1. reaction 5 Ti(CH3)2Cp2(g) + 3 SiH3CH3(g) → Ti5Si3(s) + 10 CpH(g) + 13/2 C2H4(g) + 6 H2(g): rev-vdW-DF2 (remark: this method missed its lab check, putting depositions too far uphill) electronic contribution to the reaction energy 10.48 eV, free energy of reaction, ΔGr, at 200 °C and a partial pressure of 1 bar for each gas -0.28 eV, free energy of reaction, ΔGr, at 300 °C and a partial pressure of 1 bar for each gas -2.32 eV, free energy of reaction, ΔGr, at 400 °C and a partial pressure of 1 bar for each gas -4.31 eV
2. bixbyite In2O3 [Ia-3], Hf on In's site next to a vacancy of In, charge -1, spin 1/2, on the In site with 6 O at a mean 2.18 Å and the In site with 6 O at a mean 2.19 Å, about C1 symmetry, nucleus: In with 6 O at 2.12 to 2.22 Å, 2.16 Å from the atom with the most spin: PBEsol on HSE06 geometries (remark: this charge is never the stable one) CQ(¹¹⁵In) -97.6 MHz, ∫(ρ↑ − ρ↓) dV over the atom's Voronoi cell -0.005 electrons